Simulation summary

polar orthorhombic (Pca21) HfO2 with Ti on 6.25% of the cation sites, (001) film at +2% biaxial strain, one quasi-random Hf30Ti2O64 cell, uniform polarization reversal with oxygen crossing the cation planes, through Pbcm | r2SCAN+rVV10 | mean travel of the anions relative to the cations: 0.752 Å | effective charge of an anion over its travel: -2.09 e
interstitial O near the Si(111)/SiO2 interface, amorphous SiO2 layer, 6.2 Å away from interface 1, bonded to 2 silicon atom(s) when the charge is 0 and 2 when it is -2 | HISS (remark: one site in one model; shallow levels aren't counted; includes a wider rearrangement of the stack; the defect moves or rebonds away from this site; its depth differs with its charge) | stable charge with the Fermi level at the VBM of Si: 0.00 e | stable charge with the Fermi level at the CBM of Si: -2 e
adsorbed AlH(CH3)2 on θ-CuAl2(101) with mixed Al/Cu termination | RPBE//rev-vdW-DF2 (remark: the same calculation in rev-vdW-DF2 missed its lab check) | adsorption energy (negative if bound): -0.76 eV | formation energy (against Al(s), CH4(g) and H2(g)): 1.06 eV
pristine (10-10)-oriented slab of wurtzite-phase ZnO, surface Zn atom (bonded to 3 O, and to F of the adsorbate; level with the adsorbate-free surface's top heavy atom) beside intact adsorbed MoF6, surface coverage 0.75 nm⁻² | r2SCAN+rVV10 (remark: at best metastable, as a reacted form is lower; a bond of the surface opens) | shortest bond length Zn-O: 1.93 Å | longest bond length Zn-O: 1.99 Å | bond length Zn-F (to the adsorbate): 2.04 Å
α-cristobalite SiO2(101) with 4.9 single silanols per nm², reaction O-In(NMe2)2* + H2O → O-In(NMe2)(OH)* + HNMe2 (co-reactant's ligand exchange; following O-H* + In(NMe2)3 → O-In(NMe2)2* + HNMe2; the grafted In is bonded to one O and one OH of the surface), 1.63 nm² cell | RPBE//r2SCAN+rVV10 (remark: r2SCAN+rVV10 missed its lab check on barriers; a barrierless path may exist; a lower path may exist; the starting surface has a lower form) | activation barrier (from the adsorbed state): 0.24 eV | transition-state energy (relative to the separated reactants): -0.06 eV | reverse barrier (from the adsorbed products): 0.38 eV | overall barrier (largest rise from any state to a later one, desorption included): 0.24 eV
reaction Ru(EtCp)2* + H* → Ru(EtCp)* + EtCpH* on Al-terminated RuAl(100) precovered with 13.6 H per nm², 1.61 nm² cell, EtCpH: 1-ethylcyclopentadiene | harmonic transition-state theory on r2SCAN+rVV10//rev-vdW-DF2 (remark: the same calculation in rev-vdW-DF2 missed its lab check on clean surfaces' barriers; only an estimate, as no saddle converged; may be too fast, as any rise to the separated fragments isn't counted) | log10 of the forward rate constant in s⁻¹ (200 °C, per site at unit coverages): -4.6 | log10 of the forward rate constant in s⁻¹ (300 °C, per site at unit coverages): -1.7 | log10 of the forward rate constant in s⁻¹ (400 °C, per site at unit coverages): 0.3
CuCl(110), reaction Cu(NMe3)* + Cl* → Cu vacancy + CuCl(NMe3)(g) at a top Cu atom (originally bonded to 3 Cl), 1.60 nm² cell | rev-vdW-DF2//r2SCAN+rVV10 (remark: not checked against measurements; the whole slab distorted, so it may not be the real surface) | desorption energy of the etch product: 1.53 eV
hydroxylated m-HfO2(-111) with 2.3 terminal OH, 2.3 bridging OH and 2.3 H2O per nm², Cl atom (in Cl3Si; bonded to Si, and to Hf of the surface; one of 2 alike) of reacted SiCl4 (split into Cl3Si (on Hf and O) and Cl (with no bond to the surface)), surface coverage 0.76 nm⁻² | r2SCAN+rVV10 (remark: other products may be lower) | bond length Cl-Si: 2.20 Å | bond length Cl-Hf (to the surface): 2.73 Å | height above the adsorbate-free surface's top heavy atom: 0.5 Å